Computed values

* Si3Ge5 (P-43m): Tersoff (force field) cell volume per atom 22 Å3/atom
* MgInAlO4 (R3m), neutral O-site vacancy (next to 1 Al and 3 Mg), 28-atom cell: PBE average outward relaxation of the first-neighbor shell around the defect -0.013 Å, maximum host-atom displacement Δr_max 0.071 Å
* rock-salt CrTe: BLYP computed electronic band gap 0.0 eV; vs observed: CrTe (B8_1 (NiAs type), P63/mmc): band gap 0 eV (metallic, no gap)
* Ru2Rh3NiAl6 (Pmmm): SevenNet-l3i5 (machine-learned potential) cell volume per atom 13 Å3/atom